Simulation summary

We ran r²SCAN with semicore states on an O atom (bonded to 1 In and 3 Zn at 1.94 to 2.33 Å) in amorphous InGaZnO₄ (defect-free, quenched sample 1) (remark: such values missed their lab check; a learned potential made the glass) and found that its quadrupole coupling C_Q of ¹⁷O is 3.73 MHz.